DFT results

With PET-MAD-S 1.6 (machine-learned potential), we obtain for a neutral arsenic interstitial in rhombohedral thallium arsenic selenide (Tl3AsSe3) (#160) (28 atoms per supercell, pure elements as reference) a formation energy of 1.23 eV.